First-principles data

1. Mo5Ni2 (space group C2/m): r²SCAN mean distance from the Ni site to its 12 nearest neighbours 2.672 Å
2. NiCu6 (space group C2/m, No. 12): PBEsol mean distance from the Ni site to its 12 nearest neighbours 2.495 Å